Crystal; Symmetry; Case; Method; Result
(101)-oriented tetragonal MoPt surface; P4/mmm, no. 123; film thickness 9.0 Å; r²SCAN; "avg. NN distance rNN 2.640 Å; height difference between the highest and lowest nuclei in the film 6.772 Å; min. internuclear distance 2.587 Å"
(100)-oriented tetragonal ordered In0.6Ga0.4Sb surface; I-4m2, no. 119; film thickness 6.7 Å; r²SCAN; "avg. NN distance rNN 2.738 Å; height difference between the highest and lowest nuclei in the film 5.188 Å; min. internuclear distance 2.655 Å"
monoclinic Cu2S3Zr; P2_1/m, no. 11; two-dimensional crystal, layer count 3; HSE06+D3; "avg. NN distance rNN 2.337 Å; thickness between the outermost atoms 14.74 Å; mean interlayer distance 5.826 Å"
HfMnIr2; Fm-3m; (110) surface, 4.4 Å film; r²SCAN; "avg. NN distance rNN 2.619 Å; height difference between the highest and lowest nuclei in the film 2.381 Å; min. internuclear distance 2.591 Å"